Computed values

We ran HSE12 on tetragonal strontium ruthenium sulfide Sr<sub>2</sub>RuS<sub>4</sub> (space group I4/mmm, No. 139) (under 4 GPa pressure) and found that its computed band gap E<sub>g</sub> is 0.00 eV.
We ran TM on monoclinic C<sub>4</sub>H<sub>12</sub>Ag<sub>2</sub>N<sub>4</sub>O<sub>8</sub>Pt (space group P2<sub>1</sub>/c, No. 14) (under 1 GPa pressure) and found that its computed band gap E<sub>g</sub> is 1.50 eV.